{"compound": "monoclinic SbAs3Te6", "space_group": "P2_1/m, no. 11", "method": "strained cells' levels (r²SCAN, without spin-orbit coupling)", "CBM deformation potential E_def [eV]": 2.3}
{"compound": "orthorhombic Mg2CdZn2Se5", "space_group": "Imm2, no. 44", "method": "strained cells' levels (r²SCAN, without spin-orbit coupling)", "CBM deformation potential E_def [eV]": 4.3}
{"compound": "orthorhombic GeS", "method": "strained cells' levels (r²SCAN, without spin-orbit coupling)", "CBM deformation potential E_def [eV]": 3.7}
{"compound": "rhombohedral YBi3Te6", "space_group": "R3m, no. 160", "method": "strained cells' levels (r²SCAN, without spin-orbit coupling)", "CBM deformation potential E_def [eV]": 3.3}
{"compound": "rhombohedral PbSb2Te4", "space_group": "R-3m, no. 166", "method": "strained cells' levels (r²SCAN, without spin-orbit coupling)", "CBM deformation potential E_def [eV]": 3.6}
{"compound": "tetragonal ZnIn2SnP4", "space_group": "I-4, no. 82", "system": "temperature: 600, bands: hse06, carriers: electrons, doping: 19", "method": "strained cells' levels (r²SCAN, without spin-orbit coupling)", "CBM deformation potential E_def [eV]": 6.2}
{"compound": "orthorhombic ZnIn2GeN4", "space_group": "Pmn2_1, no. 31", "system": "temperature: 600, bands: hse06, carriers: electrons, doping: 19", "method": "strained cells' levels (r²SCAN, without spin-orbit coupling)", "CBM deformation potential E_def [eV]": 4.5}
{"compound": "orthorhombic BaLaCuTe3", "space_group": "Pnma, no. 62", "method": "strained cells' levels (r²SCAN, without spin-orbit coupling)", "CBM deformation potential E_def [eV]": 1.7}
{"compound": "tetragonal BeCdSi2P4", "space_group": "I-4, no. 82", "method": "strained cells' levels (r²SCAN, without spin-orbit coupling)", "CBM deformation potential E_def [eV]": 1.9}
{"compound": "tetragonal Sc2UO6", "space_group": "P4_2/mnm, no. 136", "method": "strained cells' levels (r²SCAN, without spin-orbit coupling)", "CBM deformation potential E_def [eV]": 0.8}
{"compound": "LuAsO4", "space_group": "I41/amd", "method": "strained cells' levels (r²SCAN, without spin-orbit coupling)", "CBM deformation potential E_def [eV]": 5.0}
{"compound": "orthorhombic CuCdAlTe3", "space_group": "C222_1, no. 20", "system": "temperature: 600, bands: hse06, carriers: electrons, doping: 19", "method": "strained cells' levels (r²SCAN, without spin-orbit coupling)", "CBM deformation potential E_def [eV]": 6.2}